Calculated properties

r²SCAN+rVV10//rev-vdW-DF2 gives cleavage of Si<sub>2</sub>H<sub>6</sub>* to 2 SiH<sub>3</sub>* on Si-terminated NbSi<sub>2</sub>(10-12) at 3.9 N(CH<sub>3</sub>)<sub>2</sub> nm⁻² precoverage (lateral cell area: 1.53 nm²) (remark: the same calculation in rev-vdW-DF2 missed its lab check on clean surfaces' barriers; the layer rearranges into a higher form than its reference, and a lower one may exist; an earlier saddle may be higher; the clean surface's value is doubtful; the top lies below the separated reactants or products) a change in apparent activation energy relative to the clean surface, both measured from the gas phase of 0.36 eV.
rev-vdW-DF2//r²SCAN+rVV10 predicts that the reaction CaI* + F* → Ca vacancy + CaFI(g) at a top Ca atom (originally bonded to 7 F) on CaF<sub>2</sub>(111) (A = 1.52 nm² per surface cell) (remark: not checked against measurements) has a ΔE<sub>des</sub> of the etch product of 5.75 eV.